Simulation summary

At the r²SCAN level, the (100) face of tetragonal BaPt4Si4 (barium platinum silicide) [I4/m, no. 87] (top layer Ba, then 2 Si and, on the other side, top layer 2 Si, then Pt) shows a mean surface energy γ of 1.11 J/m^2 and a mean direction-averaged surface stress (tensile positive) of 1.8 N/m. At the r²SCAN on a learned potential's paths level, B migration by the interstitial mechanism in BaRh2B2 [I4/mmm] (path: the easiest that leads in all three directions) shows a 3D migration barrier of 2.52 eV.